Sn4S4Te3Se (Pm, monoclinic) | HSE06+D3(BJ) (remark: doubtful: it includes the strain energy of another functional's geometry) | formation energy per atom -0.35 eV atom⁻¹
scheelite VLuO4 | WC (remark: doubtful: it includes the strain energy of another functional's geometry) | formation energy per atom -3.11 eV atom⁻¹
Zn2CdCa3N2As2 (Pm, monoclinic) | WC (remark: doubtful: it includes the strain energy of another functional's geometry) | formation energy per atom -0.78 eV atom⁻¹
FeNbScSi2 (C2/m, monoclinic) | r2SCAN+rVV10 | formation energy per atom -0.61 eV atom⁻¹
ordered Ag2Al0.5Ga0.5 (Pmc21, orthorhombic) | hybrid DFT (HSE06) (remark: doubtful: it includes the strain energy of another functional's geometry) | formation energy per atom -0.04 eV atom⁻¹
IrCo3Sb4P4 (P1, triclinic) | DFT (LDA) (remark: doubtful: it includes the strain energy of another functional's geometry) | formation energy per atom -0.46 eV atom⁻¹
CoNb2TiHf3Sb2 (Amm2, orthorhombic) | hybrid DFT (HSE06) | formation energy per atom -0.36 eV atom⁻¹
AgPd (P-6m2, hexagonal) | r2SCAN-L | formation energy per atom -0.07 eV atom⁻¹
Pd2Cr5V (P-4m2, tetragonal) | SevenNet-0 (machine-learned potential) | formation energy per atom 0.06 eV atom⁻¹
Hg2Cd3Zn5Se2Te8 (Pm, monoclinic) | DFT (r2SCAN) (remark: doubtful: it includes the strain energy of another functional's geometry) | formation energy per atom -0.50 eV atom⁻¹
Sc3Ru2IrAl3 (P-62m) | rev-vdW-DF2 (remark: doubtful: it includes the strain energy of another functional's geometry) | formation energy per atom -0.70 eV atom⁻¹
CrLiRb2Br6 (P-3m1, trigonal) | DFT (PBEsol) | formation energy per atom -1.48 eV atom⁻¹
AlScYLaO6 (R3, rhombohedral) | DFT (LDA) (remark: doubtful: it includes the strain energy of another functional's geometry) | formation energy per atom -3.65 eV atom⁻¹
BeMg2SeS2 (Cm) | PET-OMAD-S (machine-learned potential) | formation energy per atom -1.16 eV atom⁻¹
Ga3CuP2Se2 (P-4m2, tetragonal) | DFT (r2SCAN) | formation energy per atom -0.54 eV atom⁻¹
Co7V3 (C2/m, monoclinic) | MACE-MPA-0 (machine-learned potential) | formation energy per atom -0.14 eV atom⁻¹
ordered NiTe0.5Se1.5 (R-3m, rhombohedral) | r2SCAN+D3(BJ) | formation energy per atom -0.28 eV atom⁻¹
Ni3Cu3Sc5Mg (Imm2, orthorhombic) | DFT (r2SCAN) | formation energy per atom -0.34 eV atom⁻¹
ordered Al0.5Ga3.5C3 (Pm, monoclinic) | DFT (PBEsol) (remark: doubtful: it relaxed to a cell whose proportions differ from the given one's by over 8%) | formation energy per atom 0.43 eV atom⁻¹
Al3Au4 (I4/mmm, tetragonal) | DFT (PBEsol) | formation energy per atom -0.40 eV atom⁻¹
NiCuO2 (I4122, tetragonal) | hybrid DFT (HSE06) | formation energy per atom -0.79 eV atom⁻¹
Mg2Cu4SiGeSe7S (Pm, monoclinic) | hybrid DFT (HSE06) | formation energy per atom -0.68 eV atom⁻¹
La3As2S (P-3m1, trigonal) | PET-MAD-S 1.6 (machine-learned potential) | formation energy per atom -2.08 eV atom⁻¹
CaPd12 (P6/mmm) | hybrid DFT (HSE06) | formation energy per atom -0.13 eV atom⁻¹